Computed values

crystal; symmetry; system; functional; remark; lowest eigenvalue of the elastic dipole tensor in charge state 0 (positive for lattice expansion) [eV]; intermediate principal elastic dipole component, charge 0 (sign convention: positive = expansive) [eV]; highest principal component of the elastic dipole tensor, P_max (charge state 0, positive for expansion of the host) [eV]
Cu2O; Pn-3m; Zn on Cu's site, in its lowest form at each charge; HSEsol; "the supercell may bias an open shell's anisotropy; not checked against measurements"; 1.5; 2.2; 3.0
hafnium oxide (HfO2); Pca21, orthorhombic; (O(i)–Si(Hf)) defect complex, ground-state structure at each charge state q; DD-r2SCAN; not checked against measurements; -1.8; 5.6; 15.1